DFT results

- zirconium molybdenum tungsten oxide (ZrMoWO8) (#8): HSEsol onset energy of strong light absorption (abs. coeff. 10/μm) 4.569 eV, optical reflectivity at a wavelength of 589 nm 12.54 %, RI at 589 nm 2.097, Im(ñ) at 589 nm 0.000, RI at 193 nm 2.035, Im(ñ) at 193 nm 1.136